Calculated properties

crystal & case & functional & remark & isotropic hyperfine parameter a(⁶⁹Ga) [MHz] & Ga-69 dipolar hyperfine constant A$_{dip}$ (A∥ = A$_{iso}$ + 2A_dip) [MHz] \\
\hline
wurtzite GaN & Ge$_\text{Ga}$-Mn$_\text{Ga}$ complex, charge +1, spin 2, about C1 symmetry, nucleus: Ga with 4 N at 1.93 to 1.97 Å, 3.18 Å from the atom with the most spin & DD-PBE0 on HSE06 geometries & the isotropic part lacks core polarization & 18.3 & 1.24 \\